Computed values

Cl-Si(100)(2×1) with one Si-Cl bond on each dimer atom, one impact of a neutral 25 eV He atom, normal incidence, aimed 0.1 Å from the highest Si atom, on a line passing 0.75 Å from an Cl 1.9 Å above the top and 0.10 Å from an Si at the top, slab at 0 K | r²SCAN molecular dynamics (remark: one trajectory, not a mean) | kinetic energy of the atoms that stay (at the run's end, after 541 fs): 3.11 eV | gain in potential energy (at the run's end, after 541 fs): 7.65 eV | energy carried off by the damping that stands for the surrounding solid (at the run's end, after 541 fs): 4.33 eV